Calculated properties

r2SCAN+rVV10 gives the band of the antisymmetric Hf-Cl stretch of Cl bonded to Hf (2 modes per cell) at the reacting site after the step Si-H* + HfCl4 → Si-HfCl3* + HCl on H-terminated Si(110) (one H per surface Si atom) (A$_{cell}$ = 1.3 nm²) (remark: not checked against measurements; this method's intensities are noisy on Si and Ge, and weak ones by twofold or more; the product may have lower forms) an IR band intensity per simulation cell (electric field along the surface normal) of 1.9 km/mol. DFT-PBEsol predicts that the band of the antisymmetric Mo-Cl stretch of Cl bonded to Mo (one mode per cell) at the reacting site after the step O-MoCl4* + H2O + H2O → O-MoCl3(OH)* + HCl + H2O (earlier: MoCl5 binds at O-H and loses Cl as HCl) on Q³ α-cristobalite SiO$_2$(101) surface (4.9 SiOH nm⁻²) (A$_{cell}$ = 1.6 nm²) (remark: not checked against measurements; the product may have lower forms; less sure, as it couples to atoms that were held) has an IR band intensity per simulation cell (electric field along the surface normal) of 0.5 km/mol. DFT-PBEsol predicts that the band of the bend of OH bonded to two Hf (the highest in wavenumber of 3 such; one mode per cell) at the reacting site before the step O-HfCl3* + H2O → O-HfCl2(OH)* + HCl (earlier: HfCl4 binds at O-H and loses Cl as HCl) on OH-covered monoclinic HfO$_2$(-111) (2.3 terminal OH nm⁻², 2.3 bridging OH nm⁻²) (A$_{cell}$ = 1.3 nm²) (remark: not checked against measurements) has an IR band intensity per simulation cell (electric field along the surface normal) of 67 km/mol. r2SCAN+rVV10 predicts that the band of the O-H stretch of hydrogen-bonded OH bonded to two Al (7 modes per cell) on hydroxylated α-Al2O3(0001), with 15.3 bridging OH per nm² (1.4 nm² cell) (remark: not checked against measurements) has an IR band intensity per simulation cell (electric field along the surface normal) of 2.4 km/mol. rev-vdW-DF2 gives the band of the bend of NH bonded to Hf and Si (one mode per cell) at the reacting site after the step N-H* + HfCp(NMe2)3 → N-Hf(C5H5)(NMe2)2* + HNMe2 on (0001) face of beta-Si$_3$N$_4$ carrying 6.0 NH$_2$ sites and 6.0 NH sites per nm² (A$_{cell}$ = 1.5 nm²) (remark: not checked against measurements; the product may have lower forms) an IR band intensity per simulation cell (electric field along the surface normal) of 63 km/mol.